DFT results

Formula, Space group, Case, Theory, Remark, Result
orthorhombic Ta₅Rh, "Cmmm, #65", "V_{Ta}⁰ (next to 8 Ta), supercell of 36 atoms, under tantalum-rich conditions", SevenNet-l3i5 (machine-learned potential), -, ΔEf 1.94 eV
LaAg2Al3, P6/mmm, "Hf substituting for La, 1 in 9", r²SCAN-L, -, D(E) averaged from about 0.4 eV below to about 0.4 eV above EF 0.316 states/eV per atom
orthorhombic In₃Se₂S₂, "Imma, #74", -, PET-MAD-S 1.6 (machine-learned potential), -, θD from elastic constants 194.8 K
monoclinic PtTa₂S₆, "C2/m, #12", "two-dimensional structure, 1 monolayer", rev-vdW-DF2, -, D(E) averaged from about 0.2 eV below to about 0.2 eV above EF 0.136 states/eV per atom
Pd2AgZn6, P-62m, -, DFT-PBEsol, without LO-TO splitting, highest-frequency Γ mode without LO–TO splitting 204 cm⁻¹
rhombohedral Pt₃Cu₂(0001) surface, "R3̄m, #166", 10.8 Å thin film, DFT-HSE06, -, calculated band gap Eg 0.00 eV
tetragonal RhCu₂In(100) surface, "I4̄m2, #119", 3.9 Å thin film, DFT-r2SCAN, -, D(E) averaged from about 0.2 eV below to about 0.2 eV above EF 0.521 states/eV per atom
Nb8Mo, I4/mmm, "(110) surface, 13.8 Å film", BEEF-vdW, doubtful: it includes the strain energy of another functional's geometry, surface energy 2.26 J/m2
hexagonal MgMn₆Sn₆, "P6/mmm, #191", "Si_{Sn} (site 1 of 3), 5.56% Si substitution", DFT-PBEsol, -, a-axis lattice constant 5.351 Å; unit cell dimension c 8.702 Å; average distance from the dopant site to its 6 nearest neighbors 2.536 Å; per-atom volume change ΔV/V0 -1.458 %
tetragonal Na₂CdSiS₄, "I4̄2m, #121", -, DFT-HSE06, -, crystal density 3.105 g/cc; average nearest-neighbor distance 2.405 Å; a-axis lattice constant 7.222 Å; unit cell dimension c 6.454 Å; ⟨dNN⟩ for S 2.138 Å
rhombohedral ZnIrF₆, "R3̄, #148", "Zn_{Ir}⁰, 32 atoms per supercell", SOGGA, -, M_tot per cell 5 Bohr magnetons; maximum site-projected spin moment 1.004 Bohr magnetons
Mg2Zr3Pd3, P63/mcm, "neutral Zr-on-Mg antisite, 32-atom cell, from the pure elements", DFT-PBEsol, -, ΔEf 0.73 eV
RuAgO4, I41/a, -, AM05, doubtful: it includes the strain energy of another functional's geometry, formation energy -0.55 eV per atom
monoclinic SrZn₂Sn₂(100) surface, "P2₁/m, #11", 9.4 Å thin film, HSEsol, doubtful, D(E) averaged from about 0.2 eV below to about 0.2 eV above EF 0.231 states/eV per atom
tetragonal Co₃Pt₂Al, "P4/mmm, #123", -, EAM (force field), -, bulk modulus B0 170 GPa
Cs2SrMnBr6, P-3m1, "(10-10) surface, 20.0 Å film", SOGGA, -, ionization potential 4.84 eV